Sc-Ir-Co compound Sc$_{6}$IrCo$_{5}$ [Cmmm], (010) facet, 13.1 Å thick by BEEF-vdW => density of states within about 0.2 eV of the Fermi level 0.704 states/eV per atom, largest spin moment on one atom 0.925 μB
BaIr$_{4}$Ge$_{6}$ (barium iridium germanide) [I$\bar{4}$2m] by DFT-PBEsol => calculated band gap 0.00 eV
Cu$_{5}$SnAs (copper tin arsenide) [P4/mmm], point defect $\mathrm{Ge_{As}}$, site fraction 1/4 by DFT-r2SCAN => lattice constant a 4.045 Å, lattice constant c 6.206 Å, mean distance from the doped site to its 8 nearest neighbours 2.426 Å, change in volume per atom -0.430 %
Co-Pt-Ni compound CoPt$_{3}$Ni$_{2}$ [C2/m], (100) facet, 12.9 Å thick by DFT-HSE06 => density of states within about 0.2 eV of the Fermi level 0.249 states/eV per atom, spin polarisation near the Fermi level 6.24 %, largest spin moment on one atom 2.450 μB
PdNb$_{2}$Te$_{6}$ (palladium niobium telluride) [C2/m] by r2SCAN+rVV10 => mean distance from Te to its 3 nearest neighbours 2.796 Å
Li2PdTeO6 [R3], neutral O vacancy (site 1 of 2), 40-atom cell by DFT-r2SCAN => mean outward shift of the defect site's first shell of neighbours 0.106 Å, largest shift of a host atom 0.458 Å
Sc$_{6}$ReO$_{12}$ (scandium rhenium oxide) [R$\bar{3}$], (10$\bar{1}$1) facet, 11.7 Å thick by HISS => magnetic moment 0.05 μB per atom
Y-Ag compound YAg$_{5}$ [F$\bar{4}$3m], neutral point defect $\mathrm{V_{Y}}$, Ag-rich case, periodic cell with 24 atoms by DFT-r2SCAN => formation energy 1.82 eV